{"compound": "diamond cubic Si", "space_group": "Fd-3m", "system": "interstitial Sc, charge +1, spin 1, about C3v symmetry, nucleus: Si with 4 Si at 2.35 to 2.36 Å, 5.97 Å from the atom with the most spin, mean of 3 alike", "method": "HSE06", "remark": "the ground state is unsure", "net spin on the atom (in its Voronoi cell) [electrons]": 0.006, "net s spin on the atom (in its PAW sphere) [electrons]": 0.002, "net p spin on the atom (in its PAW sphere) [electrons]": 0.001}
{"compound": "oxygen vacancy with incorporated nitrogen near the interface between amorphous Al₂O₃ and the amorphous InGaZn₄O₇ beneath it", "system": "0.1 Å into the amorphous Al2O3 from interface 1", "method": "HISS", "remark": "one site in one model; a metastable level in HSE06; the same calculation in HSE06 missed its lab check", "transition level above valence band of amorphous InGaZn4O7 (+1/0) [eV]": 2.10, "transition level above valence band of amorphous InGaZn4O7 (0/-1) [eV]": 2.03}
{"compound": "Co(CH₂CHCH) on Co(0001)", "method": "optB88-vdW//rev-vdW-DF2", "remark": "the same calculation in rev-vdW-DF2 missed its lab check", "formation energy (against Co(s), CH4(g) and H2(g)) [eV]": 3.62}
{"compound": "gas-phase reaction Ir(thd)(cod) → Ir(cod) + thd", "system": "cod: 1,5-cyclooctadiene, thd: 2,2,6,6-tetramethyl-3,5-heptanedionato", "method": "ωB97M(2)//PBE0-D3(BJ)", "remark": "not checked against measurements", "bond dissociation enthalpy at 298 K [kJ/mol]": 529.1}
{"compound": "bare Mo(110) slab", "system": "surface Mo atom (bonded to 10 Mo, and to 2 Cl of the adsorbate; 0.1 Å above the adsorbate-free surface's top heavy atom) beside the adsorbed product of the step SiH2Cl* → SiH2* + Cl* (earlier: SiH2Cl2 dissociates at its bond to Cl), coverage 0.89 per nm²", "method": "PBEsol ΔSCF on r2SCAN+rVV10 geometries", "remark": "its lab check passed, but had no case like this; the product may have lower forms", "core-level Mo 3d5/2 binding energy (from the Fermi level, calibrated to one measured line) [eV]": 227.83, "core-level Mo 3d5/2 binding-energy shift (relative to the substrate's own line) [eV]": -0.06}
{"compound": "nitrogen-on-oxygen substitutional defect in amorphous indium-gallium-zinc oxide (In:Ga:Zn molar ratio of 2:1:2)", "system": "at an O site originally bonded to Zn at 1.98 Å, In at 2.08 Å, In at 2.09 Å", "method": "DD-PBE0", "remark": "a learned potential made the glass; not checked against measurements, and a related check on crystals missed; one site in one model", "reaction energy of filling the O vacancy (negative if favourable) (from ½N2, charge 0 when empty and -1 when filled, Fermi level at the conduction band minimum) [eV]": 0.46, "reaction energy of filling the O vacancy (negative if favourable) (from ½N2, charge +2 when empty and -1 when filled, Fermi level at the conduction band minimum) [eV]": -0.07}
{"compound": "HfO₂:Ce in the polar orthorhombic phase at 12.5% cation substitution, the dopants filling adjacent (100) cation planes in turn", "system": "stress-free, Hf28Ce4O64 cell, uniform polarization reversal with the polar and spacer layers swapping roles", "method": "r2SCAN+rVV10", "remark": "this method missed its lab check; another path to the same state is lower; real films switch at far lower fields", "intrinsic coercive field from the path's steepest slope (forward) [MV/cm]": 16.2, "intrinsic coercive field from the path's steepest slope (backward) [MV/cm]": 16.2}
{"compound": "beta-Si3N4", "space_group": "P63/m", "system": "interstitial C, charge +2, Cs symmetry", "method": "HSE06 at r2SCAN's lattice", "remark": "the structure may be metastable in r2SCAN", "mean distance from C to 2 N neighbours (for the defect's C) [Å]": 1.382}
{"compound": "InGaZnO₄ with an amorphous structure", "system": "O atom (bonded to 1 Ga and 2 Zn; to 2 Ga and 2 Zn without the defect; 1.68 Å from the defect) at interstitial H (charge -1; as a hydroxyl; nearest metals Ga at 2.2 Å, Zn at 2.3 Å, Ga at 2.7 Å, Ga at 2.7 Å and In at 3.0 Å)", "method": "LAK on r2SCAN geometries", "remark": "such values missed their lab check; a learned potential made the glass; metals trap two of the electrons, and in HSE06 such forms are almost never as stable as charge +1", "quadrupole coupling C_Q of ¹⁷O [MHz]": 4.03}
{"compound": "fcc Cu(111) / L12 Zr3Al(111) junction", "system": "listed from the bottom up, matched at 19:3 surface cells, strained by up to 1.4%, each crystal's close-packed rows turned from the last one's by 7°", "method": "PBEsol + Landauer transport", "remark": "the same calculation in r2SCAN missed its lab check on sharp joins of pure metals; an idealized interface", "specific resistance [fΩ m²]": 1.66, "mean electron reflection probability (incident from the lower Cu) [%]": 71.8, "mean electron reflection probability (incident from the upper Zr3Al) [%]": 32.9, "Landauer conductance per area [×10¹⁵ S/m²]": 0.3158}
{"compound": "adsorbate-free W(100)", "system": "one impact of a neutral 15 eV He atom, incident along the normal, on a line that passes 0.70 Å from W at the top and 1.57 Å from W 1.5 Å below the top, slab at 0 K, depths below the host's highest atom, negative above it", "method": "r2SCAN molecular dynamics", "remark": "one trajectory, not a mean", "distance from the projectile to its nearest atom (at 0.5 fs) [Å]": 3.49, "distance from the projectile to its nearest atom (at 2.9 fs) [Å]": 2.86, "distance from the projectile to its nearest atom (at 5.3 fs) [Å]": 2.24, "distance from the projectile to its nearest atom (at 7.8 fs) [Å]": 1.63, "distance from the projectile to its nearest atom (at 11.1 fs) [Å]": 1.18, "distance from the projectile to its nearest atom (at 14 fs) [Å]": 1.65}
{"compound": "Ge on Sn's site in free-standing monolayer SnO", "method": "r2SCAN+rVV10 + spin-orbit coupling", "remark": "one charge is never the lowest in HSE06 (negative U); such values missed their lab check", "transition level above valence band (+1/0) [eV]": 0.08, "transition level below conduction band (+1/0) [eV]": 3.33, "transition level relative to the vacuum level (+1/0) [eV]": -5.78}
{"compound": "alpha-quartz SiO2", "space_group": "P3221", "system": "interstitial B, charge +2, spin 1/2, about C1 symmetry, nucleus: B with 3 O at 1.48 to 1.54 Å and 1 Si at 2.33 Å, part of the defect and with the most spin", "method": "HSE06", "remark": "this charge is never the stable one; in a test radical the isotropic part was over 25% off the all-electron value", "isotropic ¹¹B hyperfine coupling a [MHz]": 659, "axial ¹¹B hyperfine coupling b (A∥ = a + 2b) [MHz]": 42.0}
{"compound": "W in place of one Al atom 2.2 Å below the Al/Ir-terminated IrAl(110) surface", "method": "rev-vdW-DF2", "height of W above the clean surface's top atoms [Å]": -2.08, "displacement of W from the lattice site [Å]": 0.17, "distance from W to the nearest Ir [Å]": 2.48, "distance from W to the nearest Al [Å]": 3.00, "Bader charge of W [e]": 1.17, "largest displacement of a host atom [Å]": 0.13}
{"compound": "reaction Ni(CH3N(CH3)CHCH(CH3)O)(dmap)* → Ni(dmap)* + CH3N(CH3)CHCH(CH3)O* on Ni/Si-terminated NiSi(111)", "system": "dmap: 1-dimethylamino-2-propoxide", "method": "optB88-vdW//rev-vdW-DF2", "remark": "the same calculation in rev-vdW-DF2 missed its lab check; the saddle has no imaginary mode on a rigid slab; the barrier may be too low, as DFT didn't follow the whole path", "activation barrier from the adsorbed reactant [eV]": 0.22}
{"compound": "silicon carbodiimide nitride", "space_group": "Aea2", "system": "Alᵢ defect", "method": "HSE06", "distance from the Al atom to its nearest neighbour, N (charge +3) [Å]": 1.93, "distance from the Al atom to its nearest neighbour, N (charge +1) [Å]": 1.82, "distance from the Al atom to its nearest neighbour, N (charge 0) [Å]": 1.92, "distance from the Al atom to its nearest neighbour, N (charge -1) [Å]": 1.89, "distance from the Al atom to its nearest neighbour, N (charge -3) [Å]": 1.95, "distance from the Al atom to its nearest neighbour, N (charge -4) [Å]": 1.92}
{"compound": "Hf₀.₅Zr₀.₅O₂ (polar orthorhombic, No. 29) doped with Al on 3.12% of cation sites and F on 1.56% of anion sites", "system": "stress-free, one quasi-random Zr16Hf15AlO63F cell", "method": "r²SCAN", "remark": "not checked against measurements", "lattice constant a [Å]": 5.273, "lattice constant b [Å]": 5.040, "lattice constant c [Å]": 5.076}
{"compound": "hydroxylated monoclinic ZrO₂(1̄11) surface (4.5 bridging OH/nm²)", "system": "reacted SiHCl3 (split into Cl2HSi (on O and Zr) and Cl (on Zr)), coverage 0.75 per nm²", "method": "r2SCAN on r2SCAN+rVV10 geometries", "remark": "other products may be lower", "shift of the vacuum level by the adsorbate (relative to the adsorbate-free surface) [eV]": 0.90}
{"compound": "pristine monoclinic HfO₂(1̄11)", "system": "C atom (bonded to O and 2 C) of intact adsorbed acetylacetone (enol), coverage 0.76 per nm²", "method": "HSE06 ΔSCF on r2SCAN+rVV10 geometries", "remark": "its lab check passed, but had no case like this; at best metastable, as a reacted form is lower", "core-level C 1s binding energy (from the vacuum level of the adsorbate-free surface, calibrated to one measured line) [eV]": 292.03}
{"compound": "gaseous Ru(C4H6)", "system": "name: (butadiene)ruthenium", "method": "ωB97M-V//ωB97X-D3(BJ)", "change in the cation's energy on relaxing from the neutral's geometry [eV]": -0.15, "change in the anion's energy on relaxing from the neutral's geometry [eV]": -0.01}
{"compound": "Ruddlesden-Popper phase Sr₄Ti₃O₁₀", "system": "(001) film at 0% biaxial strain, space group Cmce, the ideal Ruddlesden-Popper cell's axes a ≤ b, single domain at 0 K and fixed strain", "method": "r2SCAN+rVV10 with PBEsol's Born charges and ε∞", "remark": "this method missed its lab check; its symmetry isn't settled", "mean static permittivity": 185, "static permittivity normal to the film": 37.8, "static permittivity along a": 259, "static permittivity along b": 259, "static permittivity along c": 37.8}
{"compound": "gaseous CFClBr2", "system": "name: dibromochlorofluoromethane", "method": "ωB97M-V//ωB97X-D3(BJ)", "vertical ionization energy [eV]": 10.74}
{"compound": "bare RuAl(110)", "system": "C atom (bonded to 3 H and O) of intact adsorbed MeOH, coverage 1.00 per nm²", "method": "r2SCAN ΔSCF on r2SCAN+rVV10 geometries", "remark": "its lab check passed, but had no case like this", "core-level C 1s binding energy (from the Fermi level, calibrated to one measured line) [eV]": 286.60}
{"compound": "wurtzite-structure GaN containing 4.17 at.% calcium and 4.17 at.% hafnium relative to total cations", "system": "stress-free, one quasi-random Ga44Ca2Hf2N48 cell, single domain", "method": "LDA", "remark": "not checked against measurements", "piezoelectric constant e33 [C/m²]": 1.02, "piezoelectric constant e31 [C/m²]": -0.49, "piezoelectric constant e15 [C/m²]": -0.32, "piezoelectric constant e31,f of a clamped film [C/m²]": -0.81}